First-principles data

According to PW91, AgSiY (space group P-62m, no. 189) (remark: doubtful) has a DOS within ~0.2 eV of E_F of 0.160 states/eV per atom.